DFT results

At the DFT (r2SCAN) level, AlGa2MgZn4 (C2/m) (periodic 1/1 multilayer) shows a mean distance from Al to its 12 nearest neighbours of 2.808 Å and a mean distance from Mg to its 12 nearest neighbours of 2.846 Å.

According to DFT (r2SCAN), AlCdGaTi (Pmm2) (periodic 2/2 multilayer) has a mean distance from Al to its 12 nearest neighbours of 2.867 Å.